Computed values

When a neutral Se vacancy (site 3 of 3) in W2SSe3 in P3m1 (24-atom cell, from the pure elements) is calculated with GGA-PBE (remark: doubtful: it includes the strain energy of another functional's geometry), the formation enthalpy is 2.49 eV.
We ran LDA on Vac_Si^× (site 2 of 2) in Pd2Si in P31m (in the palladium-rich limit, using a cell of 27 atoms) (remark: doubtful: it includes the strain energy of another functional's geometry) and found that its formation enthalpy is 1.52 eV.
When Vac_I^× (next to 1 Cd and 2 Mg) in a sheet of MgCdI4 (36-atom host supercell, chemical potentials taken from the elemental phases) is calculated with SevenNet-0 (machine-learned potential), the formation enthalpy is 1.30 eV.
When Vac_Pt^× (site 3 of 4) in Pt4GeSi3 in Pm (32-atom host supercell, chemical potentials taken from the elemental phases) is calculated with GGA-PBE (remark: doubtful: it includes the strain energy of another functional's geometry), the formation enthalpy is 1.21 eV.